Simulation summary

- V6InSb in Pm-3, (201) surface: r2SCAN electron work function 4.1 eV
- Mn4CoGe in P42/mmc, (210) slab: r2SCAN electron work function 4.1 eV